Computed values

Crystal; Space group; Case; experiment; Functional; Remark; Result
barium nickel trioxide; #186; Re atom occupying a Ni lattice site (ReNi), substituted fraction x = 1/6; -; RS-DDH; doubtful: the run may have ended in a false, metastable or unconverged electronic or spin state; "calculated widest gap near the Fermi level 1.290 eV; calculated gap between filled and empty levels 0.000 eV"
Mg2BiVO6; Cmcm; Se substituting for O (4-fold site), 1 in 24; -; HSE; -; "calculated widest gap near the Fermi level 3.803 eV; calculated gap between filled and empty levels 3.803 eV"
hafnium trisulphide; #11; Ni atom occupying a Hf lattice site (NiHf), substituted fraction x = 1/8; undoped HfS3 (ZrSe3 type, P21/m): optical gap = 1.95 eV (diffuse reflectance spectroscopy); HSE; doubtful; calculated widest gap near the Fermi level 0.880 eV
copper(II) tantalate; #71; W atom occupying a Ta lattice site (WTa), substituted fraction x = 1/8; undoped CuTa2O6 (phase not stated): band gap = 2.4 eV (approximate); EV93; doubtful; calculated widest gap near the Fermi level 0.386 eV
MgY2HfO6; R3; neutral Y vacancy (site 2 of 2), 40-atom cell; -; r2SCAN-L; -; "calculated widest gap near the Fermi level 4.409 eV; calculated gap between filled and empty levels 0.367 eV"
As2 Se1 Te2; -; nanosheet; -; HSE; -; "calculated widest gap near the Fermi level 1.178 eV; calculated gap between filled and empty levels 1.178 eV"
Ga2 O8 Sb1 Ta1; #65; neutral O vacancy (VO) (next to 1 Ga, 1 Sb and 1 Ta), 24-atom simulation cell; -; RS-DDH; -; "calculated widest gap near the Fermi level 3.242 eV; calculated gap between filled and empty levels 3.242 eV"
As1 Ga2 Sb1; #1; Sn atom occupying a Ga lattice site (SnGa) (site 4 of 4), substituted fraction x = 1/16; undoped GaAs0.5Sb0.5 (alloy, F-43m): band gap = 0.81 eV; HSE; -; "calculated widest gap near the Fermi level 0.511 eV; calculated gap between filled and empty levels 0.000 eV"
Cu2ZnSiS4; Pmn21; Sc substituting for Zn, 1 in 4; undoped Cu2ZnSiS4 (wurtz-stannite, Pmn21): band gap = 2.99 eV (indirect, E perpendicular to c, extrapolated to 0 K); HSE; -; "calculated widest gap near the Fermi level 1.664 eV; calculated gap between filled and empty levels 0.909 eV; net spin moment of the cell 1 μB; largest spin moment on one atom 0.601 μB"
Cs2 Ga1 Li3 O4; #72; neutral Ga-on-Li antisite (GaLi) (site 1 of 2), 40-atom simulation cell; -; HSE; -; "calculated widest gap near the Fermi level 2.989 eV; calculated gap between filled and empty levels 2.989 eV"
MgH2OCl2; Pnma; Se substituting for Cl (4-fold site), 6.25% Se; -; r²SCAN; -; "calculated widest gap near the Fermi level 3.728 eV; calculated gap between filled and empty levels 0.845 eV"
Cr1 Mg1 S4 Sc1; #74; Zr atom occupying a Sc lattice site (ZrSc), substituted fraction x = 1/4; -; r²SCAN; doubtful: the moment doesn't fit the electron count, so bands are partly filled on this k-mesh; "calculated widest gap near the Fermi level 1.335 eV; calculated gap between filled and empty levels 0.000 eV"